First-principles data

gas-phase reaction NbCl5(AsH3) → NbCl5 + AsH3 | a collision-limit estimate on r2SCAN-D4//PBE0-D3(BJ) (remark: not checked against measurements; at the collision or kT/h limit) | upper-limit estimate of log10(k$_∞$ / s⁻¹) at T = 200 °C: 13.0